{"compound": "Cs7B12H12", "space_group": "Pm-3, no. 200", "system": "wavelength: 555, thickness: 200", "method": "r2SCAN, from the optical spectrum", "intraband plasma frequency [eV]": 1.35}
{"compound": "RbPrCdSe3", "space_group": "Cmcm, no. 63", "method": "r2SCAN+rVV10", "incompressibility [GPa]": 25}
{"compound": "CsDySb2Te5", "space_group": "Pnma, no. 62", "method": "r2SCAN+rVV10", "aa component of the lattice thermal conductivity tensor at room temperature (BTE with r2SCAN force constants) [W/(m·K)]": 0.55, "κ_lat,b (300 K, BTE, r2SCAN) [W/(m·K)]": 1.04, "lattice thermal conductivity κL in the c direction at room temperature from the phonon BTE with the r2SCAN functional [W/(m·K)]": 0.33, "phonon mean-free-path at a normalised accumulated thermal conductivity of 0.5 at room temperature (Peierls–Boltzmann equation, r²SCAN) [nm]": 15.8, "average LTC at room temperature excluding isotope scattering, from r2SCAN Boltzmann transport calculations [W/(m·K)]": 0.64, "four-phonon scattering rate of heat-carrying phonons normalized to their total rate at room temperature (Boltzmann equation, r2SCAN functional) [%]": 10.0}
{"compound": "Al2WCN2", "space_group": "R3m, no. 160", "method": "DFT (r2SCAN)", "shear modulus [GPa]": 139, "Young's modulus (Y) [GPa]": 355}